m-HfO2, defect pair of a C atom occupying an O lattice site and the H interstitial (C_{O}–H_{i}), 4-coordinate O site, mean O–Hf bond length 2.20 Å, spin-only moments 1 μB (charge -2) and 0 μB (charge -3) / HISS (remark: one charge is never the lowest (negative U); the pair isn't bound at some charges; the host also self-traps holes; such barriers missed their lab check, and real ones can be far lower) / Marcus capture barrier (hole capture at charge -3) 1.91 eV
Si-I, Cr interstitial (Cr_{i}), M_tot = 5 μ_B at q = +1, M_tot = 4 μ_B at q = 0 / DD-r²SCAN (remark: such barriers missed their lab check, and real ones can be far lower) / Marcus capture barrier (electron capture at charge +1) 0.03 eV